{"formula": "Ge(111), with one F on each top Ge atom", "case": "etch step (*Ge)2GeF2 + H(g) → (*Ge)GeHF2 + *Ge• (H• breaking the Ge-Ge back bond; once the site has reacted with 1 F2), 1.25 nm² cell", "xc": "r²SCAN+rVV10", "remark": "an adsorbed atom starts beneath the surface; its k-points omit Γ, so the gap may be too wide", "energy of the highest occupied state of the initial slab, referenced to vacuum [eV]": -7.59, "lowest unoccupied orbital energy of the initial slab on the absolute vacuum scale [eV]": -6.09}
{"formula": "Nb2O5 with an amorphous structure", "case": "reaction Nb-O + HCl → Nb-Cl + H-O of one molecule with one Nb-O bond, at one 1.79 Å bond picked for a low transition state, with the attacked Nb bonded to 6 O, and the leaving O to 2 Nb at an angle of 144° to the bond, in the product", "xc": "r²SCAN+rVV10", "remark": "a learned potential made the glass; other bonds change too; the molecule falls apart with no barrier; the attacked bond doesn't fully break", "Nb–O distance (attacked atom to leaving atom) [Å]": 2.06, "distance between the attacked Nb and the Cl of the molecule [Å]": 2.67, "Cl(molecule)–H(transferred) distance [Å]": 3.28, "d(O_leaving–H_transferred) [Å]": 0.98}
{"formula": "the Σ3 (111)[1-10] symmetric tilt grain boundary in L12 Al3Sc", "case": "pulled along its normal at 0 K with the lateral lattice held, 40-site bicrystal 5.8 Å across at its narrowest with boundaries 12 Å apart, 450 eV cutoff, strain counted from the clean bicrystal's length, tension positive", "xc": "RPBE", "remark": "not fully relaxed", "normal stress σ at a strain of 21% [GPa]": 8.6}
{"formula": "a-InGaO (In:Ga = 1:1)", "case": "O atom (bonded to 3 Ga; 2.49 Å from the defect) at interstitial H (charge -1; as H on metal; nearest metals Ga at 1.7 Å, In at 1.9 Å, Ga at 2.9 Å, Ga at 3.0 Å and In at 3.5 Å)", "xc": "r²SCAN", "remark": "not checked against measurements; a learned potential made the glass; usually not the lowest form at this charge; without the cell's charged background, about 0.2 eV higher per unit of positive charge; with the core hole its sign may differ", "initial-state contribution to the O 1s binding energy shift from the average over O atoms in the defect-free film [eV]": -0.17, "initial-state chemical shift of the O 1s XPS binding energy from the same atom's defect-free value [eV]": -0.28}
{"formula": "the reaction Al(acac)Cl2* → Al(acac)Cl* + Cl* on Al-terminated NiAl(100)", "case": "acac: acetylacetonate", "xc": "rev-vdW-DF2", "remark": "this method missed its lab check", "E_TS − E(gas-phase reactant) [eV]": -3.48}
{"formula": "6L WS2 (AbA/CaC/AbA/BcB/CaC/AbA)", "case": "sites lettered from the bottom, anions in capitals", "xc": "r²SCAN+rVV10", "remark": "not checked against measurements", "interlayer binding energy per interface [meV/Å^2]": 22.39}
{"formula": "Si dangling bond back-bonded to three Si atoms near the Si2N2O/Si(001) interface", "case": "1.0 Å into the Si from interface 2, total charge 0, reaction: Si• + H2 → Si-H + H", "xc": "HSE", "remark": "one path at one site in one model; an end point may not be fully relaxed; this method missed its lab check", "reaction energy ΔE_r with non-interacting reactants and non-interacting products [eV]": 1.24}
{"formula": "GaN", "case": "boron-manganese pair (B_Ga–Mn_Ga), charge +2, spin 1, about Cs symmetry, nucleus: Ga with 4 N at 1.93 to 2.03 Å, 3.19 Å from the atom with the most spin, mean of 2 alike", "xc": "HSE", "remark": "the isotropic part lacks core polarization", "isotropic hf interaction constant a of ⁶⁹Ga [MHz]": 27.7, "axial hyperfine coupling constant b of ⁶⁹Ga (with A∥ = a + 2b) [MHz]": 1.91}
{"formula": "α-quartz O2Si", "sg": "P3221, trigonal", "case": "cadmium on the silicon site, charge +1, spin 3/2, about C1 symmetry, nucleus: Si with 4 O at 1.60 to 1.67 Å, 1.67 Å from the atom with the most spin", "xc": "DD-PBE0 on HSE06 geometries", "remark": "a lower, rearranged state exists; the isotropic part lacks core polarization", "Fermi-contact hyperfine coupling a for silicon-29 [MHz]": 12.5, "anisotropic ²⁹Si hyperfine constant b (A∥ = a + 2b) [MHz]": 0.41}
{"formula": "Fe_Te in free-standing monolayer 2H-MoTe2", "xc": "rev-vdW-DF2", "remark": "not checked against measurements", "E_f^0 (bcc Fe and solid Te references) [eV]": 3.23}
{"formula": "substitutional Ge on an In site near the amorphous HfO2/amorphous In3GaZn2O8 interface", "case": "0.7 Å into the amorphous In3GaZn2O8 from interface 2, at a site bonded to 6 O", "xc": "r²SCAN", "remark": "one site in one model; one charge is only metastable; the same calculation in HSE06 missed its lab check", "(+1/-1) charge transition level above the a-In3GaZn2O8 VBM [eV]": 2.37}
{"formula": "gaseous IrF2Cl", "case": "name: chlorodifluoroiridium", "xc": "G0W0@ωB97X-D3(BJ)//ωB97X-D3(BJ)", "remark": "not checked against measurements", "binding energy of occupied level 13, counted from the highest, with levels of like energy grouped [eV]": 15.0, "binding energy of occupied level 14, counted from the highest, with levels of like energy grouped [eV]": 15.1, "binding energy of occupied level 15, counted from the highest, with levels of like energy grouped [eV]": 15.7, "binding energy of occupied level 16, counted from the highest, with levels of like energy grouped [eV]": 15.8, "binding energy of occupied level 17, counted from the highest, with levels of like energy grouped [eV]": 16.2, "binding energy of occupied level 18, counted from the highest, with levels of like energy grouped [eV]": 16.9}